Computed values

Task: estimate the r2SCAN result for MnYbGe in #189.
Answer: average Bader charge of Yb 1.35 e, average Bader charge of Mn 0.30 e and average Bader charge of Ge -1.65 e

Task: estimate the r2SCAN result for RuMgYb2O6 in #148.
Answer: average Bader charge of Yb 2.03 e, average Bader charge of Mg 1.76 e, average Bader charge of Ru 1.99 e and average Bader charge of O -1.30 e

Task: estimate the r²SCAN+rVV10 result for HfNbTe4 in C2/m.
Answer: average Bader charge of Hf 1.72 e, average Bader charge of Nb 1.28 e and average Bader charge of Te -0.75 e

Task: estimate the r2SCAN result for Y4SiN3 in #194.
Answer: average Bader charge of Y 1.84 e, average Bader charge of Si -1.39 e and average Bader charge of N -1.99 e

Task: estimate the r2SCAN result for LaRh5Sn2 in Immm.
Answer: average Bader charge of La 1.58 e, average Bader charge of Rh -0.54 e and average Bader charge of Sn 0.55 e

Q: What does r2SCAN give for NiAgSb4 in P21/c?
A: The average Bader charge of Ni is -0.26 e, the average Bader charge of Ag is -0.24 e and the average Bader charge of Sb is 0.12 e.

Q: What does r2SCAN give for Sn2PdRhCa in #129?
A: The average Bader charge of Ca is 1.46 e, the average Bader charge of Rh is -0.79 e, the average Bader charge of Pd is -1.06 e and the average Bader charge of Sn is 0.20 e.

Q: What does r2SCAN give for Bi2CaLi4 in #166?
A: The average Bader charge of Li is 0.86 e, the average Bader charge of Ca is 1.41 e and the average Bader charge of Bi is -2.42 e.

Task: estimate the r²SCAN+rVV10 result for AgCs2At5 in #69.
Answer: average Bader charge of Cs 0.81 e, average Bader charge of Ag 0.21 e and average Bader charge of At -0.37 e

Task: estimate the r²SCAN+rVV10 result for In2Tl3NaCl6 in #12.
Answer: average Bader charge of Na 0.88 e, average Bader charge of Tl 0.71 e, average Bader charge of In 0.77 e and average Bader charge of Cl -0.76 e

Task: estimate the r2SCAN result for Ta6PbCsCl18 in #163.
Answer: average Bader charge of Cs 0.91 e, average Bader charge of Pb 1.37 e, average Bader charge of Ta 1.51 e and average Bader charge of Cl -0.63 e

Q: What does r2SCAN give for Au2PdMg3Sc3 in #189?
A: The average Bader charge of Sc is 1.56 e, the average Bader charge of Mg is 1.45 e, the average Bader charge of Pd is -3.32 e and the average Bader charge of Au is -2.85 e.